1. gaseous GaBr2, name: gallium dibromide: ωB97M-V//ωB97X-D3(BJ) change in cation energy upon geometry optimization from the neutral structure -1.11 eV, anion relaxation energy (E_relaxed − E_neutral geometry) -0.66 eV
2. parallel bilayer of HfS2 on H-MoTe2 with its upper layer shifted 7/12 of the cell's long diagonal from AbA AbC stacking, sites lettered from the bottom, anions in capitals, strained to a common lattice, AbA BcA is at 1/3: r²SCAN+rVV10 (remark: not checked against measurements; rough, as the gap is nearly or fully closed) stacking energy referenced to AbA BcA 29.18 meV per unit cell, spacing of the atomic planes bounding the van der Waals gap 3.446 angstrom, potential step ΔV (upper minus lower vacuum) -93.5 mV
3. quartz (SiO2) [P3221], carbon incorporated on the oxygen sublattice, charge -1, spin 1/2, about C1 symmetry, nucleus: O with 2 Si at 1.60 to 1.62 Å, 3.49 Å from the atom with the most spin: r²SCAN on HSE06 geometries (remark: in a test radical the isotropic part was over 25% off the all-electron value) ¹⁷O hyperfine coupling (Axx + Ayy + Azz)/3 -4.36 MHz, ¹⁷O dipolar hyperfine coupling T (A∥ = a_iso + 2T) -0.86 MHz
4. cyclo[C(CH2CH3)(SiCl3)CHCHCHCH] adsorbed on Ni/Si-terminated NiSi(010) (axes b < a < c): detailed balance with unit sticking on r²SCAN+rVV10//rev-vdW-DF2 (remark: the same calculation in rev-vdW-DF2 missed its lab check on binding energies) log10(kd/s⁻¹) for desorption at 200 °C -6.1, log10(kd/s⁻¹) for desorption at 300 °C -1.6, log10(kd/s⁻¹) for desorption at 400 °C 1.6
5. gaseous SiHMeCl2⁺, doublet, cation of: dichloro(methyl)silane: ωB97X-D3(BJ) θ_Cl-Si-H 117 °
6. gas-phase reaction Hf(NEt2)4 + HF → HfF(NEt2)3 + HNEt2: ωB97M-V//PBE0-D3(BJ) (remark: not checked against measurements) ΔH_rxn at 298 K -129.0 kJ mol⁻¹, ΔrG (298 K, 1 bar) -138 kJ mol⁻¹, ΔrG (500 K, 1 bar) -146 kJ mol⁻¹, ΔrG (700 K, 1 bar) -154 kJ mol⁻¹
7. Si–Si bond rupture in aqueous medium with HF2⁻ as the etching species (silicon represented by the cluster Si(OH)F2–SiH3), with 3 extra explicit water molecules and 1 M etchant, via an associative route: ωB97M-V/SMD//B3LYP-D4 (remark: this method missed its lab check) activation free energy at 25 °C (largest rise from the reactants or any earlier minimum) 62.1 kJ mol⁻¹, log10 of the per-bond transition state theory rate in s⁻¹ at 25 °C in 1 M etchant 1.9, decimal logarithm of the second-order Eyring rate coefficient per bond in dm³ mol⁻¹ s⁻¹ at 25 °C and infinite dilution 4.1
8. peroxide-type STH defect (q = +2) in a-InGaZnO (In/Ga/Zn = 2/1/3), on atoms within a few Å of an O site at the top of the valence band, originally bonded to Zn at 2.00 Å, Zn at 2.00 Å, Zn at 2.05 Å, In at 2.14 Å, Fermi level at the conduction band minimum, against the perfect film: DFT-r2SCAN (remark: a learned potential made the glass; not checked against measurements, and a related check on crystals missed; one site in one model; the holes would rather be in the valence band) energy of formation for charge state +2 2.50 eV
9. antipolar Pbca phase of Hf0.5Zr0.5O2 with 12.5% cation-site La and 6.25% anion-site F substitution, zero pressure, one Hf14Zr14La4O60F4 SQS: DFT (LDA) (remark: not checked against measurements) shortest lattice parameter of the pseudocubic cell 5.065 angstrom, second-longest pseudocubic lattice parameter 5.118 angstrom, longest edge of the pseudocubic cell 5.248 angstrom
10. InGaZnO4 (amorphous, low density, 5.24 g/cm³), In atom (bonded to 6 O; 2.86 Å from the defect) at interstitial H (charge +1; as a hydroxyl; nearest metals Zn at 2.6 Å, Zn at 2.6 Å, In at 2.8 Å, In at 2.9 Å and Ga at 3.2 Å): LAK on r²SCAN geometries (remark: such values missed their lab check, which had only other elements; a learned potential made the glass) C_Q(¹¹⁵In) 263 MHz
11. the transition state of the gas-phase reaction MoOCl4 + SiH3OH → Mo(OSiH3)(OH)Cl4, singlet path; second reactant: a molecular model of a lone silanol, in its smallest model; surface modeled: silica: ωB97X-V d(H–O) of the breaking bond 1.34 angstrom, breaking-bond H-O MBO 0.28, length of the developing molybdenum–oxygen bond 2.07 angstrom, Mayer's bond order for the nascent molybdenum-oxygen bond 0.63, length of the developing hydrogen–oxygen bond 1.12 angstrom, Mayer's bond order for the nascent hydrogen-oxygen bond 0.60
12. gas-phase reaction RhCp(CO)(OH2) → RhCp(OH2) + CO: ωB97M(2)//PBE0-D3(BJ) (remark: not checked against measurements) bond dissociation enthalpy at 298 K 224.7 kJ mol⁻¹
13. freestanding (10-10)-oriented film of wurtzite GaN (P63mc, 6 cation layers thick), 2×1 slab model with a 33 Å² cross section, 3 HF added to each of its two faces: r²SCAN+rVV10 (remark: not checked against measurements; some molecules are loosely bound and turn easily; sensitive to the arrangement of H; the k-mesh can miss a band edge) bulk-referenced electron affinity (average of the two surfaces) 5.88 eV
14. the gas-phase oxidative addition Mo(CO)5 + CH3CH2I → Mo(C2H5)I(CO)5: transition-state theory with Eckart tunneling on ωB97M-V//ωB97X-D3(BJ) (remark: this method missed its lab check on rates; may be far slower at low pressure; backside and radical paths weren't searched) log10 of the ratio of reaction rate to collision rate at 100 °C in the high-pressure limit -15.2, log10 of the ratio of reaction rate to collision rate at 200 °C in the high-pressure limit -13.1, log10 of the ratio of reaction rate to collision rate at 300 °C in the high-pressure limit -11.8, log10 of the ratio of reaction rate to collision rate at 400 °C in the high-pressure limit -10.8
15. Sc surface vacancy on CrB-structured ScSi(001) with mixed Sc–Si termination, bulk-truncated surface: r²SCAN + transition-state theory with r²SCAN vibrations (remark: this method missed its lab check on pure metals' adatoms; a lower path may exist) log₁₀(D⊥ / cm² s⁻¹) of the defect at 300 °C, perpendicular to [100] -25.8, base-10 logarithm of the surface mass-transport coefficient δD in cm³ s⁻¹ across [100] at 100 °C, stoichiometric material -62.2, base-10 logarithm of the surface mass-transport coefficient δD in cm³ s⁻¹ across [100] at 300 °C, stoichiometric material -43.5, base-10 logarithm of the surface mass-transport coefficient δD in cm³ s⁻¹ across [100] at 400 °C, stoichiometric material -38.3
16. acid hydrolysis of the Ge–O bond in Ge(OH)2F-OSiH3 (a cluster model of SiGe oxide) with aqueous H3O⁺, with 3 extra explicit water molecules and 1 M etchant, via an associative route: ωB97M-V/SMD//B3LYP-D4 (remark: this method missed its lab check; probably too high, as the hydronium must stay beside the bond) ΔEel(separated reactants → reactant complex) -39.4 kJ mol⁻¹, electronic energy of transition state 1 (germanium–oxygen bond formation) referenced to the infinitely separated reactants -31.8 kJ mol⁻¹, ΔEel (separated reactants → INT1 adduct) -52.9 kJ mol⁻¹, ΔE_elec of transition state TS2 (2-fold H transfer) vs. separated reactants -20.9 kJ mol⁻¹, relative electronic energy of the second intermediate (adduct, separated reactants set to zero) -36.7 kJ mol⁻¹, E_elec(TS3, Ge–O cleavage) − ΣE_elec(isolated reactants) -23.8 kJ mol⁻¹
17. [NiF3(OH)(H2O)2]2- in aqueous media, distorted octahedral, triplet: ωB97M-V/SMD//B3LYP-D4 with no outer waters (remark: a species may have a lower form) lowest Ni–F WBI 0.17, largest Ni–F Wiberg bond order 0.22, Wiberg index for the nickel–hydroxide bond 0.23, minimum Ni–water Wiberg bond order 0.08, greatest Ni–Ow Wiberg index among the water ligands 0.09
18. the gas-phase dissociative electron attachment e⁻ + InCl(OEt) → InCl + OEt⁻: B2GP-PLYP-D3(BJ)//ωB97X-D3(BJ) (remark: not checked against measurements) thermochemical reaction threshold ΔE(0 K) -0.58 eV
19. B19 WIr [Pmma]: PBEsol + Boltzmann transport (remark: the same calculation in r2SCAN missed its lab check) phonon-limited electrical resistivity along a at 373 K 12.7 μΩ·cm, electron-phonon resistivity at 373 K along [010] 12.7 μΩ·cm, phonon-limited electrical resistivity along c at 373 K 13.4 μΩ·cm, ρph,avg at 373 K (average over directions) 12.9 μΩ·cm
20. tetragonal HfSiO4 [I41/amd], ruthenium at an interstitial site: DD-RSH-CAM (remark: a lower state may be missing; the carriers may be the host's own; a charge may not be stable; a further charge may be stable; this method missed its lab check) lowest stable defect charge state -4 e
21. gas-phase reaction Ru(EtCp)(dmpd) + Si(OH)4 → Ru(OSi(OH)3)(dmpd) + EtCpH, second reactant: a molecular model of a silanol, in a model with no Si-H; surface modeled: silica; EtCpH: 1-ethylcyclopentadiene, dmpd: 2,4-dimethylpentadienyl: ωB97M-V//ωB97X-D3(BJ) (remark: not checked against measurements; the new group bends back onto the metal, which a surface may not allow) ΔrH(298 K) 190.9 kJ mol⁻¹, reaction free energy ΔG at 100 °C and 1 bar 183.0 kJ mol⁻¹, reaction free energy ΔG at 200 °C and 1 bar 181.8 kJ mol⁻¹, reaction free energy ΔG at 300 °C and 1 bar 180.8 kJ mol⁻¹, reaction free energy ΔG at 400 °C and 1 bar 179.9 kJ mol⁻¹
22. HfO2(-111) (monoclinic, hydroxylated, 2.3 terminal OH nm⁻² + 2.3 bridging OH nm⁻²), C atom (in CHO2; bonded to H and 2 O) of reacted HCOOH (split into CHO2 (on Hf) and H (on O)), surface coverage 0.76 nm⁻²: r²SCAN ΔSCF on r²SCAN+rVV10 geometries (remark: not checked against measurements; other products may be lower) initial-state part of the C 1s shift (relative to C bonded to H and 2 O in gaseous HCOOH) 0.37 eV
23. C15 TaV2 [Fd-3m], DFT-r2SCAN optimised crystal structure: DFT-r2SCAN product of bulk resistivity and electron mean free path, ρ₀λ, for constant mean free path 9.48 ×10⁻¹⁶ Ω m²
24. cleavage of hydrogen from surface-bound Ti(C2H5)I3, with Ti(C2H4)I3 and H both staying adsorbed, on Al3Ti(110) terminated by aluminum: optB88-vdW//rev-vdW-DF2 (remark: the same calculation in rev-vdW-DF2 missed its lab check; further bonds break past the saddle) forward barrier Ea,fwd, referenced to the adsorbed reactant 0.90 eV